First-principles data

[Stillinger-Weber (force field)] ZnCd2SeTe2 [Cmc21] (remark: without LO-TO splitting): highest-frequency Γ mode without LO–TO splitting = 307 cm⁻¹
[PBEsol] ZnV4C2S [P-6m2] (remark: without LO-TO splitting): highest-frequency Γ mode without LO–TO splitting = 708 cm⁻¹